r2SCAN+rVV10 gives Ca1 Mg1 O7 Si2 Sr1 (P2₁) a shear modulus of elasticity of 46 GPa and an elastic modulus of 119 GPa.

r2SCAN+U predicts that orthorhombic YVO₃ has an OH adsorption free energy of -0.79 eV and a ΔG_O* − ΔG_OH* of 0.26 eV.

r2SCAN+rVV10 predicts that Mg1 Te3 Zn2 (Cc) has an energy separation to the next conduction band at the CBM of 0.44 eV, a smallest separation ΔE_min to the next band for near-edge hole states of 0.00 eV, a minimum eigenvalue of the hole effective-mass tensor of 0.49 m0, a mh* along the heaviest direction of 0.74 m0, a depth of the highest opposite-spin valence state below the valence band maximum of 0.00 eV and an energy separation to the next band at the valence band maximum of 0.02 eV.

HSE06 gives BiIn2S4 (P4/nnc) a calculated E_gap of 2.7 eV.

r2SCAN predicts that HoBi (Fm-3m) has a shear modulus of elasticity of 38 GPa and an elastic modulus of 94 GPa.

r2SCAN gives Y4Mg3Zn (P4/mmm) (remark: the magnetic order is undecided) a largest atom-resolved magnetic moment of 0.12 μ_B, a μ0M of 0.02 T and an absolute spin polarisation at the Fermi level of 5 %.

r2SCAN predicts that Al1 C3 La3 (P2₁/c) has a cell volume per atom of 19 Å³ per atom.

r2SCAN gives the (112) surface of Mg4Ag5Cd (P4/mmm) a surface formation energy of 1.0 J/m^2.